DFT results

Si(110), with one H on each top Si atom, after replacing 2.4 H per nm² by Br, reaction H(surface) + 1/2 Br2(g) → Br(surface) + 1/2 H2(g), 1.25 nm² cell
functional: HSE06//r2SCAN+rVV10
remark: r2SCAN+rVV10 missed its lab check on metals
mean energy change of the reaction on going from zero to this coverage: -1.19 eV

initially bare Cu(110), after adsorbing 11.2 O per nm², reaction H2O(g) → O(surface) + H2(g), 0.72 nm² cell
functional: RPBE//r2SCAN+rVV10
remark: r2SCAN+rVV10 missed its lab check; a rebuilt layer, which a real surface needn't reach; r2SCAN+rVV10's magnetism here may be an artefact
mean energy change of the reaction on going from zero to this coverage: 1.17 eV

initially bare monoclinic HfO2(-111), after replacing 0.8 O per nm² by S, reaction O(surface) + H2S(g) → S(surface) + H2O(g), 1.31 nm² cell
functional: rev-vdW-DF2//r2SCAN+rVV10
remark: not checked against measurements
mean energy change of the reaction on going from zero to this coverage: -0.34 eV

aluminum (110) surface, bare before adsorption, with 1.1 × 10¹⁴ I atoms/cm² adsorbed, reaction 1/2 I2(g) → I(surface), 0.90 nm² cell
functional: rev-vdW-DF2//r2SCAN+rVV10
remark: r2SCAN+rVV10 missed its lab check
mean energy change of the reaction on going from zero to this coverage: -1.59 eV